According to PBE, HfZrGe₂S₈ in P2 has an average volume per atom of 26 Å³/atom.

At the HSE06@PBE level, Na₂CdHfO₄ in I-4m2 (at 3 GPa) shows a calculated electronic band gap of 3.7 eV.